Crystal & System & Method & Remark & Result \\
\hline
solid Lu(C10H10F7O2)3(bipy) (C10H10F7O2 has SMILES CC(C)(C)C(=O)C=C([O-])C(F)(F)C(F)(F)C(F)(F)F) & molecular crystal, space group P21/c, Z = 4 in the primitive cell, hypothetical structure based on the Dy analogue & rev-vdW-DF2 & this method missed its lab check on differences between like compounds; this functional's sublimation energies depend on the pseudopotentials & energy of sublimation in the static-lattice approximation 195.8 kJ mol⁻¹; latent heat of sublimation at 298 K, estimated by subtracting 2RT from the static energy 190.8 kJ mol⁻¹; static sublimation energy without molecular relaxation 213.0 kJ mol⁻¹; negative of the intramolecular strain energy in the crystal -17.2 kJ mol⁻¹ \\
sublimation 1/2 Y2(OtBu)2(C5H5)4(s) → YC14H19O(g) & molecular crystal, space group P21/c, Z = 2 in the primitive cell, hypothetical structure based on the Er analogue & PBE0-D4//rev-vdW-DF2 & the same calculation in rev-vdW-DF2 missed its lab check on differences between like compounds & energy of sublimation in the static-lattice approximation 167.0 kJ mol⁻¹; molar enthalpy of sublimation at T = 298 K 158.0 kJ mol⁻¹ \\